1. wurtzite ZnO in P63mc, C on O's site, charge 0, spin 1, about C1 symmetry, nucleus: Zn with 3 O at 1.96 to 2.00 Å and 1 C at 2.01 Å, 2.01 Å from the atom with the most spin: DD-PBE0 on HSE06 geometries (remark: the isotropic part lacks core polarization) isotropic hyperfine coupling constant of ⁶⁷Zn 19.1 MHz, axial hyperfine parameter b(⁶⁷Zn) (where A∥ = a + 2b) 4.79 MHz